trigonal MoY<sub>2</sub>Ba<sub>3</sub>O<sub>9</sub> (space group P-3m1) by r²SCAN shifted to the HSE06 gap → long-wavelength refractive index 2.10, high-frequency dielectric constant ε<sub>∞</sub> 4.43, real part of the complex refractive index at 589 nm 2.18, long-wavelength refractive-index anisotropy 0.004, birefringence Δn at 589 nm 0.006, Abbe number V<sub>d</sub> 19
Y2SiS (space group I41/amd) by DFT-r2SCAN → NN Y–S separation 2.85 angstrom, NN Y–Si separation 2.85 angstrom
monoclinic CuYRbSe<sub>3</sub> (space group P2<sub>1</sub>/m) by r²SCAN+rVV10 → spectral width of the hyperbolic regime 0.12 eV, average interband ε₂ between 800 and 2500 nm 2.9
rhombohedral TaBa<sub>3</sub>NaO<sub>6</sub> (space group R-3c) by DFT-r2SCAN → elastic modulus c<sub>11</sub> 161 GPa, elastic modulus c<sub>12</sub> 78.6 GPa, elastic modulus c<sub>13</sub> 50.8 GPa, elastic modulus c<sub>33</sub> 159 GPa, elastic modulus c<sub>44</sub> 39.8 GPa, elastic modulus c<sub>14</sub> -3.5 GPa
tetragonal Sn<sub>2</sub>Ni<sub>9</sub>Nb (space group P4/mmm) by DFT-r2SCAN → volume-normalized absorption cross section of a small nanosphere in water (400–700 nm) 14 μm²/μm³, volume-normalized absorption cross section of a small nanosphere in water (700–1350 nm) 2.9 μm²/μm³
rhombohedral Al<sub>3</sub>Ni<sub>4</sub>Ge (space group R3) by DFT-r2SCAN → elastic modulus c<sub>11</sub> 283 GPa, elastic modulus c<sub>12</sub> 107 GPa, elastic modulus c<sub>13</sub> 116 GPa, elastic modulus c<sub>33</sub> 301 GPa, elastic modulus c<sub>44</sub> 90.1 GPa, elastic modulus c<sub>14</sub> 10.8 GPa
rhombohedral In<sub>2</sub>CuS<sub>3</sub>Cl (space group R-3m) by DFT-r2SCAN → centre of gravity of the occupied S 3p states with respect to the top of the valence band -3.06 eV, Cl 3p electron count per atom (filled states) 5.4, centre of gravity of the occupied Cl 3p states with respect to the top of the valence band -3.99 eV
trigonal BaCs<sub>3</sub>Ge<sub>2</sub>Cl<sub>9</sub> (space group P-3m1) by r²SCAN+rVV10 → main component V<sub>zz</sub> of the EFG tensor at Ba -4.25 ×10²¹ V/m², asymmetry parameter of the electric field gradient at Ba 0.00, unsigned quadrupole coupling constant (QCC) of Ba 24.3 MHz, position of the highest-frequency peak in the barium NQR spectrum 12.1 MHz, main component V<sub>zz</sub> of the EFG tensor at Ge -0.185 ×10²¹ V/m², asymmetry parameter of the electric field gradient at Ge 0.00